Calculated properties

[r2SCAN+rVV10] OsGe2 (space group Cmce), (201) surface: E_surf = 1.72 J/m²